Computed values

Crystal; Method; Remark; Result
GaAs1−xPx (x = 0.3125)/Ge1−xSnx (x = 0.0625) heterostructure, (110) orientation, at the in-plane lattice constant of GaAs; HSE06 + SOC; this method failed a lab check: barrier for electrons; conduction band step from GaAs0.6875P0.3125 to Ge0.9375Sn0.0625 -0.209 eV
K2Se3(110)/PbSe(111) heterojunction; r²SCAN+rVV10 with HSE06 band edges; -; valence band step from PbSe to K2Se3 -0.90 eV
LaOS(201) covered by TiCoSb(100); r²SCAN+rVV10; -; "ideal work of separation 1.78 J/m^2; shortest interatomic distance across the interface 1.74 Å; interface dipole Δ 0.20 eV"
Mo(110)/TiO2(101) (rutile type); r²SCAN+rVV10; this method failed a lab check: a work of adhesion's change between two substrates; "ideal work of separation 2.50 J/m^2; work of adhesion (lesser of the work of separation and twice the metal surface energy) 2.50 J/m^2; equilibrium wetting angle θ_eq 105 degrees"
hexagonal MoS2(0001) covered by AlWO4(20-1); r²SCAN+rVV10; -; "ideal work of separation 0.32 J/m^2; shortest interatomic distance across the interface 2.94 Å; interface dipole Δ 0.46 eV"
Ba(110)/fluorite-type CaF2(111); r²SCAN+rVV10; this method failed a lab check: a work of adhesion's change between two substrates; "ideal work of separation 0.30 J/m^2; work of adhesion (lesser of the work of separation and twice the metal surface energy) 0.30 J/m^2; equilibrium wetting angle θ_eq 104 degrees"
AlInAs2(100) [zincblende (110)]/GaSb(110) heterojunction; r²SCAN+rVV10 with HSE06 band edges; not checked against measurements; "valence band step from GaSb to AlInAs2 -0.91 eV; conduction band step from GaSb to AlInAs2 -0.13 eV"
LiGa(110)/Mg3P2(110); r²SCAN+rVV10 with HSE06 band edges; this method failed a lab check: a barrier's change between two metals on one substrate; "Schottky barrier to the conduction band -0.09 eV; Schottky barrier to the valence band 2.32 eV"